DFT-r2SCAN gives a Fe-on-Si substitution (Fe(Si)) in GeSi₃ (P4̄m2) (an ordered alloy, on the 2g site with 2 Si + 2 Ge neighbours at a mean 2.38 Å) a unpaired electrons (charge 0) of 4 and a local moment on the Fe atom (charge 0, in its PAW sphere) of 3.17 μB.
LAK ΔSCF on r2SCAN geometries predicts that an In atom (with a share of the trapped electrons; neighbours O at 2.13, 2.24 and 2.26 Å; nearest metal Zn at 2.66 Å; 2.48 Å from the defect) at interstitial H (charge -1; as a hydroxyl; nearest metals Zn at 2.4 Å, Zn at 2.4 Å, In at 2.5 Å, In at 2.6 Å and Zn at 3.4 Å) in amorphous oxide of In and Zn in the atomic ratio 1:3 (remark: not checked against measurements; a learned potential made the glass; it may ionize in a larger cell; metals trap two of the electrons, and in HSE06 such forms are almost never as stable as charge +1; without the cell's charged background, about 0.2 eV higher per unit of positive charge) has a core-level In 3d binding-energy shift (relative to its element's mean in the defect-free film) of -0.60 eV.
HISS predicts that Ag on Zn's site in wurtzite ZnO (P63mc) (net spin 2 μB at charge +1 and 1 μB at charge 0) (remark: this method missed its lab check) has a transition level above valence band (+1/0) of 0.48 eV and a transition level below conduction band (+1/0) of 2.98 eV.
r2SCAN+rVV10 predicts that one H2O molecule in amorphous SiBCN with 8 at.% H (Si₂₈B₂₄N₅₄C₈H₁₀ model) (at one cell's lowest site, centred 2.12 Å from the nearest atom of the undisturbed glass, closest contact O to Si 1.86 Å, at rest) (remark: the glass is a bond-switching model; for the intact gas, which may also react with the glass) has a harmonic wavenumber of the guest with the glass held still (7th highest mode) of 410 cm-1, a harmonic wavenumber of the guest with the glass held still (8th highest mode) of 320 cm-1 and a harmonic wavenumber of the guest with the glass held still (9th highest mode) of 240 cm-1.
rev-vdW-DF2 gives the band of the bend of OH bonded to two Hf (the 2nd highest in wavenumber of 5 such; 2 modes per cell) at the reacting site after the step (O)2HfCl2* + H2O → (O)2HfCl(OH)* + HCl (earlier: HfCl4 binds at O-H and loses Cl as HCl, then the grafted group loses Cl as HCl to another O-H) on HfO₂(1̄11) (monoclinic, hydroxylated, terminal OH 2.3/nm², bridging OH 2.3/nm²) (1.3 nm² cell) (remark: not checked against measurements; the product may have lower forms) an infrared intensity (per cell, field normal to the surface) of 50 km/mol.
DFT-r2SCAN gives an H atom (neighbours In at 1.94 Å (which has 5 O), In at 2.23 Å (5 O); nearest O at 2.65 and 2.76 Å) at an O vacancy holding two H (charge +2; as one H on metal and a hydroxyl; the missing O was bonded to 3 In and 1 Ga; nearest metals In at 2.1 Å, In at 2.2 Å, Ga at 2.3 Å, In at 2.4 Å and Ga at 3.4 Å) in amorphous InGaZnO₄ (remark: such values missed their lab check, which had only other elements; a learned potential made the glass) a quadrupole coupling C_Q of ²H of 0.025 MHz and a field-gradient asymmetry η of 0.51.
DFT-r2SCAN gives wurtzite GaN with Sc on 29.2% of the cation sites (stress-free, one quasi-random Ga34Sc14N48 cell, uniform polarization reversal through the layered hexagonal structure) (remark: the same calculation in r2SCAN+rVV10 missed its lab check; real films switch at far lower fields) an intrinsic coercive field from the path's steepest slope (forward) of 24.1 MV/cm and an intrinsic coercive field from the path's steepest slope (backward) of 23.9 MV/cm.
HISS predicts that interstitial H near the interface of SiO2 on Si0.75Ge0.25(001) strained to Si (2.0 Å into the amorphous SiO2 from interface 2, bonded to 1 O at charge +1, bonded to 1 H at charge -1) (remark: one site in one model; a metastable level in HSE06; the defect moves or rebonds away from this site; its depth differs with its charge; the same calculation in HSE06 missed its lab check) has a transition level above valence band of Si0.75Ge0.25 (0/-1) of 0.90 eV.